DFT results

SbSiTe₄ in P-1 by r2SCAN+rVV10 => total magnetic moment per atom 0.00 μB per atom
Cs₂K₂PtC₂I₂ in C2/m by r2SCAN+rVV10 => total magnetic moment per atom 0.00 μB per atom
Sm₂NiGeRu₂O₁₂ in P312 by r2SCAN+rVV10 (remark: 4f moments left out) => largest atom-resolved magnetic moment 1.55 μB, volume magnetization μ_0M 0.00 T, magnetic energy difference ΔE = E_other − E_FM (lowest-energy other order) -16.1 meV per magnetic atom
brown phase BaNd₂CuO₅ by DFT (r2SCAN) (remark: 4f moments left out; the magnetic order is undecided) => largest atom-resolved magnetic moment 0.61 μB, volume magnetization μ_0M 0.09 T, magnetic energy difference ΔE = E_other − E_FM (lowest-energy other order) 0.0 meV per magnetic atom